zinc-blende ZnSe (space group F-43m), Al on Zn's site next to N on Se's site, charge 0, atom: Zn with 1 N at 2.02 Å and 3 Se at 2.53 to 2.55 Å, 2.0 Å from the defect
functional: PBEsol ΔSCF on r2SCAN geometries
remark: such values missed their lab check, which had only other elements
core-level Zn 2p binding-energy shift (relative to the perfect crystal): -0.12 eV

amorphous indium gallium zinc oxide with an atomic ratio of In:Ga:Zn = 1:1:2, O atom (bonded to 1 Ga and 3 Zn; 3.06 Å from the defect) (the higher in shift of 2 such) at interstitial H (charge -1; as H on metal; nearest metals Zn at 1.6 Å, In at 1.9 Å, Ga at 2.5 Å, Ga at 3.0 Å and Ga at 3.4 Å)
functional: r2SCAN
remark: not checked against measurements; a learned potential made the glass; usually not the lowest form at this charge; includes a lasting rearrangement of the glass; without the cell's charged background, about 0.2 eV higher per unit of positive charge; with the core hole its sign may differ
initial-state O 1s binding-energy shift (relative to its element's mean in the defect-free film): 0.24 eV
initial-state O 1s binding-energy shift (relative to the same atom without the defect): 0.11 eV

layered hexagonal GaN co-doped with 4.17 cat% Be and 4.17 cat% Ge, held flat, stress-free, one quasi-random Ga44Be2Ge2N48 cell
functional: r2SCAN+rVV10
effective coordination number of N: 3.4
mean bond length of N: 1.912 Å

periclase (magnesium oxide), point defect Zn_Mg, net spin 1 μB at charge +1 and 0 μB at charge 0
functional: HISS
remark: such barriers missed their lab check, and real ones can be far lower
classical capture barrier from the configuration-coordinate curves (hole capture at charge 0): 0.10 eV

interstitial O atom in the vicinity of the a-HfO2/a-InGa3Zn2O8 interface, 4.1 Å into the amorphous HfO2 from interface 2, bonded to 2 Hf + 1 O at charge 0, bonded to 5 Hf at charge -2, Fermi level at the VBM of amorphous InGa3Zn2O8, against O2 molecules
functional: HISS
remark: one site in one model; not converged with the cell's size; its depth differs with its charge; not checked against measurements
formation energy (charge -2): 5.97 eV

the aqueous cleavage of the Ti-N bond of TiF3-NHTi(OH)3 (a cluster model of the oxidised surface of a nitride of Ti) by acid hydrolysis with H3O⁺, 3 further explicit waters, etchant at 1 mol/L, hydrolysis
functional: PBE0-D3(BJ)/SMD//B3LYP-D4
remark: this method missed its lab check; the change with temperature is unreliable; the metal has fewer neighbors than in many solids, so may react far more easily than its film; the metal may hold too few waters; ωB97M-V's barriers on metals are below measured ones; forms with a further bridge, which can be much lower, were left out
log10 of the Eyring rate per bond in s⁻¹ (80 °C, 1 mol/L of etchant): 7.3
log10 of the Eyring rate per bond in s⁻¹ (160 °C, 1 mol/L of etchant): 8.3

reaction Rh(acac)(cod)* → Rh(cyclo[CCH2CH2CHCHCH2CH2CH])(acac)* + H* on Rh(211), acac: acetylacetonate, cod: 1,5-cyclooctadiene
functional: harmonic transition-state theory on rev-vdW-DF2
remark: this method missed its lab check on barriers; an adsorbate's ring lies on the surface, and has nearly left its metal
log10 of the backward rate constant in s⁻¹ (300 °C, per site at unit coverages): 6.2

α-quartz silica (space group P3221, No. 154), C_O-Ge_Si pair, in its lowest form at each charge
functional: DD-r2SCAN
remark: not checked against measurements
relaxation volume (charge -2, Fermi level at the valence band top): 10.2 Å³
relaxation volume (charge -2, Fermi level at the conduction band bottom): -31.1 Å³
slope of the formation energy with tensile biaxial strain in the (001) plane (charge -2, Fermi level at the valence band top): -48 meV/%
slope of the formation energy with tensile strain under uniaxial stress along [100] (charge -2, Fermi level at the valence band top, minimum over orientations): -48 meV/%
slope of the formation energy with tensile strain under uniaxial stress along [100] (charge -2, Fermi level at the valence band top, maximum over orientations): 20 meV/%

gas-phase ion-pair formation e⁻ + RuH(hfac)(CO)2 → RuH(CO)2⁺ + hfac⁻ + e⁻, hfac: hexafluoroacetylacetonato
functional: PBE0-D3(BJ)//ωB97X-D3(BJ)
remark: not checked against measurements
thermochemical threshold energy at 0 K: 8.17 eV

reactant complex of the gas-phase reaction Ru(C2H5)Cp(CO)2 + SiCl(OSiH3)3 → Ru(C2H5)Cl(CO)2 + Si(OSiH3)3(cyclo[CHCHCHCHCH]), singlet; second reactant: a molecular model of a chloride; surface modeled: silica
functional: r2SCAN-D4//ωB97X-D3(BJ)
remark: not checked against measurements
enthalpy at 298 K relative to the separated reactants: -21.4 kJ/mol

one-electron reduction of aqueous [Co(C5H7O2)(H2O)4]²⁺ to [Co(C5H7O2)(H2O)4]⁺, ligand, in any protonation state: acetylacetonate
functional: ωB97M-V/SMD//B3LYP-D4 with 12 explicit outer waters
remark: the method's mean absolute error on like measurements is 0.19 V
standard reduction potential vs SHE: 1.23 V

bare (-111)-oriented monoclinic ZrO2 surface, ordered monolayer of the carboxylic acid C7HF5O2 (R-COOH → RCOO* + H*, R = pentafluorophenyl, H* on a surface anion), 3.38 molecules per nm², 3 per cell
functional: rev-vdW-DF2
remark: this kind of calculation missed its lab check
monolayer thickness (from the uncoated surface's top atom to the molecules', not counting H): 7.1 Å

non-crystalline Ga-Zn oxide of metal composition Ga:Zn = 5:1, O atom (bonded to 2 Ga and 1 Zn at 1.83 to 1.92 Å), defect-free, quenched sample 8
functional: r2SCAN with semicore states
remark: such values missed their lab check; a learned potential made the glass
quadrupole coupling C_Q of ¹⁷O: 5.44 MHz

gaseous RhHClF(PF3)
functional: ωB97X-D3(BJ)
dipole moment: 1.76 D

bare (111) surface of cubic bixbyite In2O3, surface In atom (bonded to 5 O, and to Cl of the adsorbate; 0.9 Å below the adsorbate-free surface's top heavy atom) beside intact adsorbed HfCl4, coverage 0.56 per nm²
functional: r2SCAN+rVV10
remark: partly dissociated, with a bond stretched by over 18%; at best metastable, as a reacted form is lower
shortest bond length In-O: 2.13 Å
longest bond length In-O: 2.34 Å
bond length In-Cl (to the adsorbate): 2.66 Å

amorphous indium gallium zinc oxide with an atomic ratio of In:Ga:Zn = 3:1:2, In atom (bonded to 6 O; 2.73 Å from the defect) at interstitial H (charge +1; as a hydroxyl; nearest metals In at 2.5 Å, Ga at 2.5 Å, In at 2.6 Å, In at 2.7 Å and Zn at 2.8 Å)
functional: LAK on r2SCAN geometries
remark: such values missed their lab check, which had only other elements; a learned potential made the glass
quadrupole coupling C_Q of ¹¹⁵In: 171 MHz